First-principles data

Sr2GdOsO6 in C2/m / a search for the first reaction (r2SCAN), in part estimated by learned potentials / mass that the first step takes up as CO2: 11.1 %
monoclinic strontium rhenium oxide Sr2ReO5 in C2/m / r2SCAN / mass that the first step takes up as CO2: 4.0 %
rhombohedral barium nickel oxide BaNi4O8 in R-3m, species: CO2, start: crystal / r2SCAN+U / mass that the first step takes up as CO2: 8.8 %